Simulation summary

Q: What does GGA-PBEsol give for ZrPd2O6 (space group P-31m)?
A: The compression modulus is 213 GPa.

Q: What does GGA-PBEsol give for Cs2H2Te (space group C2/c) (biaxially strained by +1% in the (010) plane)?
A: The E_strained − E_unstrained is 0.248 meV per atom and the average in-plane stress (tensile positive) is 0.145 GPa.

Q: What does GGA-PBEsol give for Ti3Pb (space group Pm-3m)?
A: The frequency of the lowest Γ-point optical mode (negative values denote imaginary frequencies) is 133.6 cm-1 and the extinction coefficient at 193 nm is 2.634.

Q: What does mBEEF give for Bi8Te3 (space group R-3m) (biaxially strained by -1% in the (0001) plane)?
A: The volume is 34.2 A^3/atom.

Task: estimate the MACE-MPA-0 (machine-learned potential) result for Ni3Tl2SeS (space group R3m) (lattice fixed to that of Pd3Tl2SeS).
Answer: compression modulus 16 GPa

Task: estimate the MACE-MPA-0+D3(BJ) (machine-learned potential) result for C2H2N2O (space group Pnma) (at 4 gigapascals) (remark: doubtful: it relaxed to a cell whose proportions differ from the given one's by over 8%).
Answer: volume 9.5 A^3/atom

Q: What does r²SCAN give for CaPd4O8 (space group R-3m) (biaxially strained by -3% in the (0001) plane)?
A: The theoretical E_gap is 0.00 eV.

Task: estimate the MACE-MPA-0 (machine-learned potential) result for Mg6SnO8 (space group Fm-3m).
Answer: VRH shear modulus G 81.56 GPa, VRH Young's modulus 201.7 GPa, elastic constant C11 200.9 GPa, elastic constant C12 90.99 GPa, elastic constant C44 106.3 GPa and ν_VRH 0.237

Q: What does PBEsol+DMFT give for layered perovskite Sr2MoO4 (strained +3.6% in shear between [110] and [001])?
A: The highest long-lived on-site d-electron moment in the paramagnetic (PM) phase is 0.838 μB, the highest instantaneous on-site magnetic moment of the d electrons is 1.846 μB and the effective mass enhancement is 1.988.

Measurements on Ti3InN (Pm-3m) find a = 4.19 Å (perovskite) and a density of 6.15 g/cm³ (cubic, X-ray density).
Q: What does r²SCAN give for antiperovskite Ti3InN?
A: The lattice constant a is 4.188 Å, the mass density is 6.160 g/cc, the mean NN distance is 2.267 Å, the smallest first-neighbour distance of titanium is 2.094 Å and the longest Ti bond length in the first coordination shell is 2.094 Å.

Task: estimate the GGA-PBEsol result for InGaS3 (space group P6_3/mmc).
Answer: volume 20.9 A^3/atom

Q: What does GGA-PBEsol give for HfZrSn2S8 (space group C2/m) (+1.2% biaxial strain in the (001) plane) (remark: doubtful: the gap is so narrow that the bands may be inverted)?
A: The CBM effective mass is 0.17 m₀.

Task: estimate the GGA-PBEsol result for RuAuCd2In2 (space group P4/mmm).
Answer: VRH shear modulus G 20.38 GPa, VRH Young's modulus 56.69 GPa, elastic constant C11 118.7 GPa, elastic constant C12 69.89 GPa, elastic constant C13 73.52 GPa and elastic constant C33 106.5 GPa

Task: estimate the MACE-MPA-0 (machine-learned potential) result for BaSrCo4P8 (space group P4/mmm).
Answer: volume 17.1 A^3/atom

Task: estimate the r²SCAN result for NiRuAl3 (space group Cmcm).
Answer: mass density 6.106 g/cc, mean NN distance 2.509 Å, lattice constant a 4.293 Å, b 14.20 Å and lattice constant c 4.294 Å

Task: estimate the GGA-PBEsol result for Al2Cu (space group P-3m1).
Answer: D(E) averaged from about 0.2 eV below to about 0.2 eV above EF 0.305 states/eV per atom

Q: What does SevenNet-l3i5 (machine-learned potential) give for Nb3MoCo2Cu2 (space group P4mm) (remark: without LO-TO splitting)?
A: The highest Γ-point phonon frequency is 246 cm-1.

Q: What does GGA-PBEsol give for Sc4Pt3Zn (space group P4/mmm) (biaxially strained by -0.8% in the (001) plane)?
A: The D(E) averaged from about 0.2 eV below to about 0.2 eV above EF is 0.599 states/eV per atom and the average in-plane stress (tensile positive) is -1.598 GPa.

Task: estimate the PET-OMAD-S (machine-learned potential) result for SrCaPd2Cd4Si2 (space group C2).
Answer: frequency of the lowest Γ-point optical mode (negative values denote imaginary frequencies) 50.36 cm-1

Q: What does HSE give for Cu2ScAlSe4 (space group I-42m)?
A: The theoretical min. direct gap is 2.442 eV.

Task: estimate the HSE result for Be4Zn2Se5Te (space group P3m1) (biaxially strained by -0.5% in the (0001) plane).
Answer: theoretical min. direct gap 2.864 eV, E_strained − E_unstrained 0.591 meV per atom and average in-plane stress (tensile positive) -0.782 GPa

Q: What does GGA-PBEsol give for UBi2O6 (space group P-3m1)?
A: The theoretical min. direct gap is 1.639 eV.

Q: What does r²SCAN give for LaAuZn (space group Pnma)?
A: The heat of formation is -0.72 eV per atom.

Q: What does MS2 give for Tl2NbBr4I2 (space group I4/mmm) (remark: doubtful: it includes the strain energy of another functional's geometry)?
A: The heat of formation is -0.80 eV per atom.

Task: estimate the vdW-DF-C09 result for TiAu6Zn (space group P4/mmm).
Answer: magnetic moment 0.00 μB per atom

Q: What does LDA give for RhSn (space group P213) (at 4.5 GPa)?
A: The D(E) averaged from about 0.2 eV below to about 0.2 eV above EF is 0.281 states/eV per atom.

Task: estimate the MACE-MPA-0 (machine-learned potential) result for NiAgRh3 (space group Cm).
Answer: VRH shear modulus G 74.77 GPa, VRH Young's modulus 197.8 GPa, ν_VRH 0.323, aggregate compressional wave velocity VP 5.085 km/s, isotropic aggregate VS 2.601 km/s and Debye temperature from elastic constants 357.6 K

Task: estimate the GGA-PBEsol result for TaCo6Ti5 (space group Cmmm) (at 5 gigapascals).
Answer: volume 12.5 A^3/atom

Task: estimate the PET-OMat-S (machine-learned potential) result for TaCu5 (space group P-62m).
Answer: elastic constant C44 42.86 GPa, ν_VRH 0.333, aggregate compressional wave velocity VP 4.653 km/s, isotropic aggregate VS 2.327 km/s and Debye temperature from elastic constants 331.4 K

Q: What does r²SCAN+rVV10 give for Cd4SnS3Te2 (space group R3m)?
A: The theoretical E_gap is 0.00 eV.

Q: What does PET-OMat-S+D3(BJ) (machine-learned potential) give for SOBr2 (space group P2_1/c) (at 1 gigapascals)?
A: The volume is 24.1 A^3/atom.

Task: estimate the mBEEF result for BaSrMgGa2Sb4 (space group Cm) (remark: doubtful).
Answer: D(E) averaged from about 0.2 eV below to about 0.2 eV above EF 0.174 states/eV per atom